First-principles data

r²SCAN gives single N atom adsorbed on the fcc Ir(111) surface in each periodic cell (102 Å² surface cell) a mean Ir-N bond length between added atoms and the substrate of 1.94 Å.